Crystal & Case & Theory & Remark & Result \\
\hline
the aqueous equilibrium [Ru(H2O)6]³⁺ + C3H3NS ⇌ [Ru(C3H3NS)(H2O)5]³⁺ + H2O & ligand, in any protonation state: thiazole & ωB97M-V/SMD//B3LYP-D4 with 12 explicit outer waters & this method missed its lab check; the method's mean absolute error on like measurements is 1.8 log units & log stability constant (log₁₀ K) at 25 °C 7.9; ΔG° of reaction at 25 °C -44.9 kJ mol⁻¹ \\
the aqueous equilibrium [Sn(H2O)5]²⁺ + C3H3N2⁻ ⇌ [Sn(C3H4N2)(OH)(H2O)2]⁺ + 2 H2O & ligand, in any protonation state: pyrazole & PBE0-D3(BJ)/SMD//B3LYP-D4 with 12 explicit outer waters & the same calculation in ωB97M-V/SMD missed its lab check; the method's mean absolute error on like measurements is 2.2 log units & log stability constant (log₁₀ K) at 25 °C 11.8 \\
aqueous equilibrium [TeCl5]⁻ + Cl⁻ ⇌ [TeCl6]²⁻ & - & r2SCAN-D4/SMD//B3LYP-D4 with no outer waters & the same calculation in ωB97M-V/SMD missed its lab check; the method's mean absolute error on like measurements is 8.8 log units & log stability constant (log₁₀ K) at 25 °C 8.3 \\
[Ba(H$_2$O)$_9$]²⁺ + H$_3$SiO$_4$⁻ = [Ba(H$_3$SiO$_4$)(H$_2$O)$_7$]⁺ + 2 H$_2$O (aqueous) & ligand, in any protonation state: silicate & ωB97M-V/C-PCM//B3LYP-D4 with no outer waters & the same calculation in ωB97M-V/SMD missed its lab check & log stability constant (log₁₀ K) at 25 °C 7.5 \\